{"compound": "ZnSrOTe", "space_group": "P6₃mc", "method": "DFT-r2SCAN", "isotropic average of the lattice thermal conductivity tensor at room temperature [W/m-K]": 4.892, "lattice contribution to the thermal conductivity normal to the c axis at room temperature [W/m-K]": 6.169, "phonon thermal conductivity along the c-axis at room temperature [W/m-K]": 2.338, "direction-averaged lattice contribution to the thermal conductivity at room temperature with every element isotopically pure [W/m-K]": 4.979}
{"compound": "InLiP", "space_group": "P3̄m1", "method": "DFT-r2SCAN", "isotropic average of the lattice thermal conductivity tensor at room temperature [W/m-K]": 7.715, "lattice contribution to the thermal conductivity normal to the c axis at room temperature [W/m-K]": 7.790, "phonon thermal conductivity along the c-axis at room temperature [W/m-K]": 7.565, "direction-averaged lattice contribution to the thermal conductivity at room temperature with every element isotopically pure [W/m-K]": 7.737}
{"compound": "polar orthorhombic HfO₂", "space_group": "Pca2₁", "system": "-1% biaxial strain parallel to (001)", "experiment": "unstrained HfO2 (phase not stated): thermal conductivity = 1.14 W/(m K) (298 to 698 K)", "method": "PET-OMAD-S (machine-learned potential)", "isotropic average of the lattice thermal conductivity tensor at room temperature [W/m-K]": 11.87, "direction-averaged lattice contribution to the thermal conductivity at room temperature with every element isotopically pure [W/m-K]": 11.91}
{"compound": "Mg2PbS3", "space_group": "P-3m1", "system": "+1% biaxial strain in the (0001) plane", "method": "PET-OMAD-S (machine-learned potential)", "isotropic average of the lattice thermal conductivity tensor at room temperature [W/m-K]": 2.152, "lattice contribution to the thermal conductivity normal to the c axis at room temperature [W/m-K]": 2.320, "phonon thermal conductivity along the c-axis at room temperature [W/m-K]": 1.815, "direction-averaged lattice contribution to the thermal conductivity at room temperature with every element isotopically pure [W/m-K]": 2.165}
{"compound": "BeZn5Te6", "space_group": "P3m1", "method": "DFT-PBEsol", "remark": "doubtful", "isotropic average of the lattice thermal conductivity tensor at room temperature [W/m-K]": 14.97, "lattice contribution to the thermal conductivity normal to the c axis at room temperature [W/m-K]": 16.19, "direction-averaged lattice contribution to the thermal conductivity at room temperature with every element isotopically pure [W/m-K]": 15.57}
{"compound": "1T-HfS₂", "method": "r2SCAN+D3(BJ)", "isotropic average of the lattice thermal conductivity tensor at room temperature [W/m-K]": 13.66, "lattice contribution to the thermal conductivity normal to the c axis at room temperature [W/m-K]": 19.07, "phonon thermal conductivity along the c-axis at room temperature [W/m-K]": 2.824, "direction-averaged lattice contribution to the thermal conductivity at room temperature with every element isotopically pure [W/m-K]": 13.76}
{"compound": "SnSi₂C₃", "space_group": "Imm2", "method": "DFT-PBEsol", "isotropic average of the lattice thermal conductivity tensor at room temperature [W/m-K]": 130.2, "direction-averaged lattice contribution to the thermal conductivity at room temperature with every element isotopically pure [W/m-K]": 154.8}
{"compound": "SiSe₂", "space_group": "I4̄2d", "method": "PET-OMAD-S+D3(BJ) (machine-learned potential)", "remark": "doubtful: it relaxed to a cell whose proportions differ from the given one's by over 8%", "isotropic average of the lattice thermal conductivity tensor at room temperature [W/m-K]": 4.070, "lattice contribution to the thermal conductivity normal to the c axis at room temperature [W/m-K]": 3.535, "phonon thermal conductivity along the c-axis at room temperature [W/m-K]": 5.139, "direction-averaged lattice contribution to the thermal conductivity at room temperature with every element isotopically pure [W/m-K]": 4.223}
{"compound": "InBi", "space_group": "F-43m", "experiment": "InBi (P4/nmm): thermal conductivity = 0.011 W/(cm K)", "method": "PET-OMat-S (machine-learned potential)", "isotropic average of the lattice thermal conductivity tensor at room temperature [W/m-K]": 4.622, "direction-averaged lattice contribution to the thermal conductivity at room temperature with every element isotopically pure [W/m-K]": 4.625}
{"compound": "Al₅As₄Sb", "space_group": "I4̄m2", "system": "+0.5% strain applied along the [001] axis", "method": "PET-OMat-S+D3(BJ) (machine-learned potential)", "isotropic average of the lattice thermal conductivity tensor at room temperature [W/m-K]": 32.42, "lattice contribution to the thermal conductivity normal to the c axis at room temperature [W/m-K]": 38.62, "direction-averaged lattice contribution to the thermal conductivity at room temperature with every element isotopically pure [W/m-K]": 32.62}
{"compound": "GaIn₂P₂As", "space_group": "I4̄m2", "system": "-1.5% biaxial strain parallel to (001)", "method": "PET-MAD-S 1.6+D3(BJ) (machine-learned potential)", "isotropic average of the lattice thermal conductivity tensor at room temperature [W/m-K]": 21.76, "lattice contribution to the thermal conductivity normal to the c axis at room temperature [W/m-K]": 24.90, "direction-averaged lattice contribution to the thermal conductivity at room temperature with every element isotopically pure [W/m-K]": 21.97}
{"compound": "Al₄As₃Sb", "space_group": "Pmm2", "system": "+1% biaxial strain parallel to (001)", "method": "PET-OMAD-S (machine-learned potential)", "isotropic average of the lattice thermal conductivity tensor at room temperature [W/m-K]": 34.35, "direction-averaged lattice contribution to the thermal conductivity at room temperature with every element isotopically pure [W/m-K]": 34.68}
{"compound": "GaAlN2", "space_group": "P4/nmm", "method": "PET-MAD-S 1.6 (machine-learned potential)", "isotropic average of the lattice thermal conductivity tensor at room temperature [W/m-K]": 15.06, "lattice contribution to the thermal conductivity normal to the c axis at room temperature [W/m-K]": 15.44, "phonon thermal conductivity along the c-axis at room temperature [W/m-K]": 14.32, "direction-averaged lattice contribution to the thermal conductivity at room temperature with every element isotopically pure [W/m-K]": 15.14}
{"compound": "TiHfO₄", "space_group": "I4₁/amd", "method": "DFT-PBEsol", "isotropic average of the lattice thermal conductivity tensor at room temperature [W/m-K]": 2.396, "lattice contribution to the thermal conductivity normal to the c axis at room temperature [W/m-K]": 2.192, "phonon thermal conductivity along the c-axis at room temperature [W/m-K]": 2.806, "direction-averaged lattice contribution to the thermal conductivity at room temperature with every element isotopically pure [W/m-K]": 2.399}
{"compound": "Zn₃MgO₄", "space_group": "Cmmm", "system": "-0.8% strain applied along the [100] axis", "method": "DFT-r2SCAN", "isotropic average of the lattice thermal conductivity tensor at room temperature [W/m-K]": 10.26, "direction-averaged lattice contribution to the thermal conductivity at room temperature with every element isotopically pure [W/m-K]": 10.39}
{"compound": "CdO", "space_group": "Pm3̄n", "method": "PET-OMAD-S (machine-learned potential)", "isotropic average of the lattice thermal conductivity tensor at room temperature [W/m-K]": 3.560, "direction-averaged lattice contribution to the thermal conductivity at room temperature with every element isotopically pure [W/m-K]": 3.608}
{"compound": "AlGaP₂", "space_group": "P4̄m2", "system": "external pressure of 6 GPa", "method": "PET-MAD-S 1.6 (machine-learned potential)", "isotropic average of the lattice thermal conductivity tensor at room temperature [W/m-K]": 61.26, "lattice contribution to the thermal conductivity normal to the c axis at room temperature [W/m-K]": 65.26, "phonon thermal conductivity along the c-axis at room temperature [W/m-K]": 53.25, "direction-averaged lattice contribution to the thermal conductivity at room temperature with every element isotopically pure [W/m-K]": 63.01}
{"compound": "ScKSe₂", "space_group": "R3̄m", "method": "PET-OMAD-S (machine-learned potential)", "isotropic average of the lattice thermal conductivity tensor at room temperature [W/m-K]": 4.124, "lattice contribution to the thermal conductivity normal to the c axis at room temperature [W/m-K]": 4.726, "phonon thermal conductivity along the c-axis at room temperature [W/m-K]": 2.921, "direction-averaged lattice contribution to the thermal conductivity at room temperature with every element isotopically pure [W/m-K]": 4.205}
{"compound": "VMgLiO₄", "space_group": "Cmcm", "method": "DFT-r2SCAN", "isotropic average of the lattice thermal conductivity tensor at room temperature [W/m-K]": 8.730, "direction-averaged lattice contribution to the thermal conductivity at room temperature with every element isotopically pure [W/m-K]": 8.784}
{"compound": "ZnMg₃O₄", "space_group": "Pmmm", "system": "+2.4% biaxial strain parallel to (001)", "method": "DFT-r2SCAN", "isotropic average of the lattice thermal conductivity tensor at room temperature [W/m-K]": 13.76, "direction-averaged lattice contribution to the thermal conductivity at room temperature with every element isotopically pure [W/m-K]": 14.09}
{"compound": "Mg2CdZnO4", "space_group": "P-4m2", "method": "DFT-r2SCAN", "isotropic average of the lattice thermal conductivity tensor at room temperature [W/m-K]": 23.01, "lattice contribution to the thermal conductivity normal to the c axis at room temperature [W/m-K]": 28.96, "phonon thermal conductivity along the c-axis at room temperature [W/m-K]": 11.12, "direction-averaged lattice contribution to the thermal conductivity at room temperature with every element isotopically pure [W/m-K]": 24.56}
{"compound": "RbZnSb", "space_group": "P-6m2", "method": "DFT-r2SCAN", "isotropic average of the lattice thermal conductivity tensor at room temperature [W/m-K]": 3.022, "lattice contribution to the thermal conductivity normal to the c axis at room temperature [W/m-K]": 3.910, "phonon thermal conductivity along the c-axis at room temperature [W/m-K]": 1.246, "direction-averaged lattice contribution to the thermal conductivity at room temperature with every element isotopically pure [W/m-K]": 3.088}
{"compound": "Zn6S5Se", "space_group": "R3m", "method": "PET-OMAD-S (machine-learned potential)", "isotropic average of the lattice thermal conductivity tensor at room temperature [W/m-K]": 17.75, "lattice contribution to the thermal conductivity normal to the c axis at room temperature [W/m-K]": 18.70, "phonon thermal conductivity along the c-axis at room temperature [W/m-K]": 15.85, "direction-averaged lattice contribution to the thermal conductivity at room temperature with every element isotopically pure [W/m-K]": 18.90}
{"compound": "Mg₂BaP₂", "space_group": "I4/mmm", "method": "PET-OMat-S (machine-learned potential)", "isotropic average of the lattice thermal conductivity tensor at room temperature [W/m-K]": 3.522, "lattice contribution to the thermal conductivity normal to the c axis at room temperature [W/m-K]": 4.499, "phonon thermal conductivity along the c-axis at room temperature [W/m-K]": 1.567, "direction-averaged lattice contribution to the thermal conductivity at room temperature with every element isotopically pure [W/m-K]": 3.614}
{"compound": "4H-ZnS", "space_group": "P6₃mc", "system": "+1.2% strain applied along the [112̄0] axis", "experiment": "ZnS (cubic, F-43m): thermal conductivity = 27 W/(m K) (single crystal, undoped); unstrained ZnS (phase not stated): thermal conductivity = 0.27 W/(cm K) (300 K, pulse method); unstrained ZnS (wurtzite, P63mc): thermal conductivity = 27 W/(m K) (in the basal plane)", "method": "PET-OMat-S (machine-learned potential)", "isotropic average of the lattice thermal conductivity tensor at room temperature [W/m-K]": 25.18, "lattice contribution to the thermal conductivity normal to the c axis at room temperature [W/m-K]": 26.11, "phonon thermal conductivity along the c-axis at room temperature [W/m-K]": 23.31, "direction-averaged lattice contribution to the thermal conductivity at room temperature with every element isotopically pure [W/m-K]": 27.02}
{"compound": "SnSi", "space_group": "F4̄3m", "method": "DFT-PBEsol", "isotropic average of the lattice thermal conductivity tensor at room temperature [W/m-K]": 66.91, "direction-averaged lattice contribution to the thermal conductivity at room temperature with every element isotopically pure [W/m-K]": 80.71}
{"compound": "Al₃PAs₂", "space_group": "Imm2", "system": "-3% biaxial strain parallel to (001)", "method": "PET-OMat-S (machine-learned potential)", "isotropic average of the lattice thermal conductivity tensor at room temperature [W/m-K]": 45.30, "direction-averaged lattice contribution to the thermal conductivity at room temperature with every element isotopically pure [W/m-K]": 45.30}
{"compound": "Ga3Al2As5", "space_group": "Imm2", "method": "PET-OMat-S (machine-learned potential)", "isotropic average of the lattice thermal conductivity tensor at room temperature [W/m-K]": 25.34, "direction-averaged lattice contribution to the thermal conductivity at room temperature with every element isotopically pure [W/m-K]": 25.63}
{"compound": "Ga₃AsSb₂", "space_group": "Cmc2₁", "method": "PET-OMat-S (machine-learned potential)", "isotropic average of the lattice thermal conductivity tensor at room temperature [W/m-K]": 13.17, "direction-averaged lattice contribution to the thermal conductivity at room temperature with every element isotopically pure [W/m-K]": 13.34}
{"compound": "Hf3TiS8", "space_group": "C2/m", "method": "DFT-r2SCAN", "remark": "doubtful", "isotropic average of the lattice thermal conductivity tensor at room temperature [W/m-K]": 2.745, "direction-averaged lattice contribution to the thermal conductivity at room temperature with every element isotopically pure [W/m-K]": 2.752}
{"compound": "K2Mg2SbP", "space_group": "P21/m", "system": "2 + 2 superlattice", "method": "DFT-r2SCAN", "isotropic average of the lattice thermal conductivity tensor at room temperature [W/m-K]": 2.597, "direction-averaged lattice contribution to the thermal conductivity at room temperature with every element isotopically pure [W/m-K]": 2.624}
{"compound": "ZnLaPO", "space_group": "P4/nmm", "method": "PET-OMAD-S (machine-learned potential)", "isotropic average of the lattice thermal conductivity tensor at room temperature [W/m-K]": 1.491, "lattice contribution to the thermal conductivity normal to the c axis at room temperature [W/m-K]": 2.008, "phonon thermal conductivity along the c-axis at room temperature [W/m-K]": 0.458, "direction-averaged lattice contribution to the thermal conductivity at room temperature with every element isotopically pure [W/m-K]": 1.496}